First-principles data

At the MACE-MPA-0 (machine-learned potential) level, a Li substitutional on Cd (site 7 of 7) in Cd₇Se₅Te₂ (R3m) (1/21 substitution) shows an energy of substitution of -0.75 eV.
At the r2SCAN+D3(BJ) level, Br substituting for Cl in Cs2CdSnCl6 (Fm-3m) (1 in 18) shows an energy of substitution of 0.33 eV.
According to DFT (PBEsol), I substituting for Se (next to 3 Cu and 3 Hf) in Cu2HfSe3 (P-1) (1 in 12) has an energy of substitution of 1.40 eV.
According to DFT-LDA, a Se substitutional on N in molybdenum dinitride (MoN₂) (P-6m2) (1/36 substitution) (remark: doubtful: it includes the strain energy of another functional's geometry) has an energy of substitution of 5.73 eV.
According to PET-OMat-S (machine-learned potential), a Cd substitutional on Al (site 2 of 2) in Al₂In₄NP₅ (Pm) (1/4 substitution) has an energy of substitution of 1.72 eV.
According to r2SCAN meta-GGA, a Hg substitutional on Ga (site 2 of 2) in AlGa₃In₂As₆ (P-4m2) (1/6 substitution) has an energy of substitution of 1.65 eV.
At the HSE06 hybrid DFT level, Ti substituting for Y (site 2 of 2) in CaY2ZrO6 (R3) (1 in 8) (remark: doubtful: it includes the strain energy of another functional's geometry) shows an energy of substitution of 2.34 eV.
At the DFT (PBEsol) level, a Tl substitutional on In in BiSnIn (F-43m) (1/8 substitution) shows an energy of substitution of -0.11 eV.
According to r2SCAN+rVV10, a Cu substitutional on Zn (site 3 of 4) in ordered ZnS₀.₇₅Se₀.₂₅ (R3m) (1/16 substitution) has an energy of substitution of 1.89 eV.
At the r2SCAN meta-GGA level, a Pb substitutional on Ag (site 3 of 4) in AlAg₇ (Pmmm) (1/28 substitution) (remark: doubtful) shows an energy of substitution of 0.65 eV.
According to DFT (PBEsol), F substituting for O (2-fold site) in RbIO3 (Pmn21) (1 in 24) has an energy of substitution of -0.61 eV.
According to DFT (PBEsol), a Si substitutional on Al in Al₃AgTi₂ (R-3m) (1/12 substitution) has an energy of substitution of -0.23 eV.
According to PET-MAD-S 1.6 (machine-learned potential), a Sb substitutional on P in Y₄PSe₂S (P2/m) (1/4 substitution) has an energy of substitution of 1.60 eV.
According to DFT (PBEsol), a substitutional Sb impurity in rhombohedral elemental bismuth (R-3m) (1/32 substitution) has an energy of substitution of 0.03 eV.
According to HSE06 hybrid DFT, a Pb substitutional on Mg in Au₅MgSr (I-4m2) (1/4 substitution) has an energy of substitution of 1.24 eV.
At the rMS-RPBEl level, a Ge substitutional on In (site 3 of 5) in Ga₂In₅As₂Sb₅ (Cm) (1/15 substitution) (remark: doubtful: it includes the strain energy of another functional's geometry) shows an energy of substitution of 0.77 eV.
According to PET-OMat-S (machine-learned potential), Ru substituting for Fe in TaVFe4 (F-43m) (1 in 16) has an energy of substitution of 0.30 eV.
According to r2SCAN+D3(BJ), a Re substitutional on Hg in SnHgCu₂Te₄ (I-42m) (1/4 substitution) has an energy of substitution of 2.85 eV.
At the HSE06+D3(BJ) level, Sb substituting for S (site 3 of 3) in HfS3 (P21/m) (1 in 24) shows an energy of substitution of 4.11 eV.
According to HSE06 hybrid DFT, an In substitutional on Ga (site 4 of 4) in Al₂Ga₄P₃Sb₃ (P3m1) (1/12 substitution) (remark: doubtful: it includes the strain energy of another functional's geometry) has an energy of substitution of -0.06 eV.
At the rev-vdW-DF2 level, a Ge substitutional on Sb (site 2 of 2) in Ga₄In₄As₅Sb₃ (Amm2) (1/6 substitution) (remark: doubtful: it includes the strain energy of another functional's geometry) shows an energy of substitution of 0.39 eV.
At the DFT (PBEsol) level, a Zn substitutional on Ga (next to 4 As) in ordered GaAs₀.₈Sb₀.₂ (I-4) (1/20 substitution) (remark: doubtful) shows an energy of substitution of 0.46 eV.
At the MACE-MPA-0+D3(BJ) (machine-learned potential) level, Cl substituting for Se in W2S3Se (P3m1) (1 in 4) shows an energy of substitution of 0.16 eV.
At the r2SCAN meta-GGA level, Mo substituting for Fe (next to 4 Fe and 4 Ge) in Fe3Ge (Fm-3m) (1 in 24) shows an energy of substitution of 0.36 eV.
According to PET-OMat-S (machine-learned potential), a Cr substitutional on Mo (site 2 of 2) in Co₃Ru₃Mo₂ (P-6m2) (1/6 substitution) has an energy of substitution of 0.39 eV.
According to r2SCAN+SOC, As substituting for Cd in Cu2CdSnTe4 (I-42m) (1 in 4) (remark: doubtful: it includes the strain energy of another functional's geometry) has an energy of substitution of 2.27 eV.
According to r2SCAN meta-GGA, a Br substitutional on O (site 2 of 4) in Ga₂CuInO₄ (P-1) (1/16 substitution) has an energy of substitution of 2.39 eV.
According to MACE-MPA-0 (machine-learned potential), a Ga substitutional on Si (site 3 of 3) in ordered Si₀.₅Ge₀.₁₂₅Sn₀.₃₇₅ (Pmm2) (1/16 substitution) has an energy of substitution of -0.10 eV.
According to PET-OMat-S (machine-learned potential), a Ge substitutional on P (next to 2 Al and 2 B) in Al₃GaB₂P₆ (C2) (1/18 substitution) has an energy of substitution of 1.57 eV.
According to PET-OMAD-S (machine-learned potential), Cd substituting for Pd in Y3PdAg2 (P-3m1) (1 in 6) has an energy of substitution of 0.91 eV.
According to HSE06 hybrid DFT, a Mg substitutional on Al in D03 AlCu₃ (1/8 substitution) (remark: doubtful) has an energy of substitution of 0.46 eV.
At the r2SCAN meta-GGA level, a Zn substitutional on Ni in L21 AlNi₂Sc (1/16 substitution) shows an energy of substitution of 0.53 eV.